crystal; space group; case; theory; remark; energy per atom referenced to the C2 atomic arrangement [meV/atom]
As₂SO₂; No. 1; P1-type order, 56% pairs of dissimilar atoms; rev-vdW-DF2; -; -20.62
MgCd2Te3; C222; C222 order with 13% unlike pairs; WC; doubtful: it includes the strain energy of another functional's geometry; -1.452
Zn₂Cd₂S₂SeTe; No. 40; -; HSE; doubtful: it includes the strain energy of another functional's geometry; 15.98
YScN2; R-3m; -; DFT-LDA; -; -9.626